1. Magnéli phase Ti<sub>4</sub>O<sub>7</sub>: B3LYP spin moment of Ti 0.66 μB
2. Ni<sub>2</sub>Ti<sub>4</sub>O (Fd-3m, no. 227): PBE+D3 spin moment of Ti 0.14 μB, spin moment of Ni 0.07 μB
3. TiNiSb (F-43m): vdW-DF2 spin moment of Ti 0.00 μB